First-principles data

Crystal	Space group	System	Method	Remark	Result	experiment
ScCs₂Cl₅	P4/mmm	-	DFT-HSE06	-	average volume per atom 37 Å³ per atom	-
TlHF₂	R-3m	-	N12	-	average volume per atom 20 Å³ per atom	-
hexagonal NiMnSi	-	1.5 GPa	DFT-HSE06	-	computed energy gap 0.0 eV	-
Ga₂Cr	P6/mmm	-	DFT-PBEsol	-	calculated density 7.305 g/cc; mean nearest-neighbour distance 2.563 Å; lattice parameter a 4.243 Å; lattice constant c 2.791 Å; avg. NN distance at the Ga site (3 neighbors) 2.450 Å	-
GeH3Cl	Cmc21	-	rev-vdW-DF2	-	average volume per atom 16 Å³ per atom	-
Co₇W	Fm-3m	-	DFT-PBEsol	-	net magnetization 1.0 μB/atom	-
cadmium hexafluorozirconate	P-31c	-1.5% (0001) biaxial strain	DFT-HSE06	-	computed energy gap 8.1 eV	-
Ti4CrMoNi2	P4/mmm	-	DFT-PBEsol	-	density of electronic states g(E) within roughly 0.2 eV on either side of the Fermi level 0.929 states/eV per atom; GH 60.31 GPa; E_VRH 162.5 GPa; elastic stiffness coefficient c11 264.4 GPa; elastic stiffness coefficient c12 156.8 GPa; elastic stiffness coefficient c13 116.5 GPa	-
Ni9AuSn2	P-3m1	-	DFT-HSE06	-	computed energy gap 0.0 eV	-
VYS₄	I4₁/a	-	DFT-HSE06	-	formation energy from the elements -1.2 eV/atom	-
AlAu₂F₅	Immm	-	DFT-PBEsol	-	calculated density 8.172 g/cc; mean nearest-neighbour distance 1.980 Å; lattice parameter a 3.669 Å; b-axis length 5.846 Å; avg. NN distance at the Au site (6 neighbors) 2.510 Å	-
La2Fe17B3	R-3m	-	DFT-PBE	-	average volume per atom 13 Å³ per atom	-
carbon disulfide	P4₂/mnm	-	DFT-HSE06	doubtful	hole effective mass mh* harmonically averaged over directions 1.101 m_0	-
NbCu2	Immm	-	revTPSS	doubtful	density of electronic states g(E) within roughly 0.2 eV on either side of the Fermi level 0.549 states/eV per atom; average Fermi velocity 3.880 10⁵ m/s	-
Mn₆NO	R-3	-	SevenNet-l3i5 (machine-learned potential)	not the ground state	average volume per atom 12 Å³ per atom	-
Pt₂TiS₂Se₄	P3m1	-	GFN1-xTB (tight binding)	doubtful: it relaxed to a cell whose proportions differ from the given one's by over 8%	wavenumber of the lowest-lying optical phonon at the Brillouin zone centre (negative if imaginary) -41.59 1/cm	-
Ir8FeCo	Cmmm	-	DFT-r2SCAN	-	density of electronic states g(E) within roughly 0.2 eV on either side of the Fermi level 0.906 states/eV per atom; spin polarisation near the Fermi level -0.03 %; largest on-site spin moment 3.153 Bohr magnetons	-
IrPt4Al5	P4/mmm	on the lattice of IrCo4Al5	PET-OMat-S (machine-learned potential)	-	elastic stiffness coefficient c11 421.6 GPa; elastic stiffness coefficient c12 419.4 GPa; elastic stiffness coefficient c13 441.0 GPa; elastic stiffness coefficient c33 415.9 GPa; elastic stiffness coefficient c44 178.7 GPa	-
Sc4Hf2TlIn	P4/mmm	+1.5% biaxial strain in the (001) plane, other dimensions held	DFT-HSE06	-	density of electronic states g(E) within roughly 0.4 eV on either side of the Fermi level 0.796 states/eV per atom; strain energy Es 5.204 meV per atom; average in-plane stress (tensile positive) 2.301 GPa	-
SnGe	C2/m	(010) in-plane biaxial strain of -3.6%, no out-of-plane cell relaxation	DFT-PBEsol	doubtful	average Fermi velocity 9.413 10⁵ m/s	-
WNb₂TaC₄	R3m	-	PET-OMAD-S (machine-learned potential)	-	elastic stiffness coefficient c44 182.4 GPa; Poisson's ratio νH in the Hill approximation 0.294; longitudinal sound velocity vl (polycrystalline) 6.535 km/s; polycrystalline transverse sound velocity 3.527 km/s; θD from the mean sound velocity 530.0 K	-
CaGe₄O₉	C2	-0.5% (010) biaxial strain	DFT-r2SCAN	-	me* 0.36 m_0	-
niobium trialuminide	Pmm2	-	DFT-HSE06	-	computed energy gap 0.0 eV	NbAl3 (phase not stated): band gap = 0 eV (metallic, no gap)
Sb₄MnSe₈	R-3m	+0.8% (0001) biaxial strain	DFT-r2SCAN	-	density of electronic states g(E) within roughly 0.4 eV on either side of the Fermi level 0.402 states/eV per atom; spin polarisation near the Fermi level 10.53 %; largest on-site spin moment 4.258 Bohr magnetons; strain energy Es 0.823 meV per atom; average in-plane stress (tensile positive) 0.675 GPa	-
wolframite-type GaTaO4	P2/c	-	MACE-MPA-0+D3(BJ) (machine-learned potential)	-	wavenumber of the lowest-lying optical phonon at the Brillouin zone centre (negative if imaginary) 110.6 1/cm	-
GeIn₂Te₄	I-4m2	-	PET-OMAD-S (machine-learned potential)	without LO-TO splitting	highest Γ-point phonon frequency 160 1/cm	-
Cu₂SiSTe₂	I4mm	-	DFT-PBEsol	-	formation energy from the elements 0.0 eV/atom	-
Pt₄Co	I4/mmm	(001) in-plane biaxial strain of +1.6%, no out-of-plane cell relaxation	EAM (force field)	-	strain energy Es 12.92 meV per atom; average in-plane stress (tensile positive) 8.738 GPa	-
InGaRu₄Sc₂	P4/mmm	-	DFT-PBEsol	-	average volume per atom 15 Å³ per atom	-
Pt₅La₂Si₂	P4/mmm	fixed Y₂Pt₅Si₂ cell	DFT-PBEsol	-	elastic stiffness coefficient c44 95.55 GPa; Poisson's ratio νH in the Hill approximation 0.378; longitudinal sound velocity vl (polycrystalline) 4.509 km/s; polycrystalline transverse sound velocity 1.995 km/s; θD from the mean sound velocity 261.8 K	-
Cd₄Pt	Ccce	-	DFT-PBEsol	-	density of electronic states g(E) within roughly 0.2 eV on either side of the Fermi level 0.408 states/eV per atom	-
FeIr4Si2	R-3m	-	OFR2	-	net magnetization 0.6 μB/atom	-